Computed values

HSE06 hybrid DFT predicts that BaCaNH (space group P63mc) (-1.2% uniaxial strain along [0001]) has a theoretical band gap of 2.7 eV.
TM predicts that PuO (space group No. 166) has a net moment of 0.0 μB/atom.
r2SCAN meta-GGA predicts that Hf3NbN4 (space group No. 69) has a density of 12.53 g/cm³, a mean distance to the nearest neighbour of 2.217 Å, a lattice constant a of 6.397 Å, a lattice constant b of 8.995 Å and a lattice constant c of 12.61 Å.
HSE06 hybrid DFT gives Ba3CaTe2Se2 (space group No. 46) an energy of formation of -2.1 eV/atom.
r2SCAN meta-GGA predicts that Sc4Ag2InAl (space group R-3m) has a lattice constant a of 4.886 Å, a lattice constant c of 23.99 Å, a density of 5.396 g/cm³ and a mean distance to the nearest neighbour of 2.930 Å.
PET-OMAD-S (machine-learned potential) predicts that IrGa (space group No. 62) has a shear modulus (Hill average) of 63.05 GPa, a Young's modulus (Hill average) of 170.8 GPa, a Poisson's ratio (Hill average) of 0.354, a longitudinal speed of sound in a polycrystal of 4.352 km/s, a transverse speed of sound in a polycrystal of 2.069 km/s and an elastic Debye temperature of 282.4 K.
GGA-PBEsol predicts that MgZr4N5 (space group No. 71) has a lowest optical phonon at the zone centre (negative if imaginary) of 141.2 cm⁻¹.
HSE06 hybrid DFT predicts that MgAg2ZrSe4 (space group I-4) (+2.4% biaxial strain in the (001) plane) has a theoretical smallest direct gap of 3.034 eV, a hole mass (harmonic mean over directions) of 1.060 m_e, an energy relative to the unstrained cell of 3.244 meV/atom and a mean in-plane stress, positive in tension of 0.774 GPa.
r2SCAN meta-GGA gives Cu2GeS3 (space group No. 44) (under an applied pressure of 2.5 GPa) a lattice constant a of 3.706 Å, a lattice constant b of 11.00 Å, a lattice constant c of 5.231 Å, a density of 4.608 g/cm³, a mean distance to the nearest neighbour of 2.227 Å and a shortest distance from S to its first shell of neighbours of 2.195 Å. Experimentally, Cu2GeS3 (α, tetragonal) at ambient pressure has a density of 4.46 g/cm³ (experimental).
HLE16 gives Au2C2N2SeS (space group No. 6) (remark: doubtful) a hole mass (harmonic mean over directions) of 1.430 m_e.
GGA-PBEsol predicts that CoNi2Ag3Sn6 (space group No. 6) has an energy of formation of 0.1 eV/atom.
GGA-PBEsol gives In2SnSe (space group No. 38) a volume of 33 Å³/atom.